First-principles data

At the r2SCAN level, CoCuNaO2 [Pnma] shows a largest spin moment on one atom of 2.170 μB.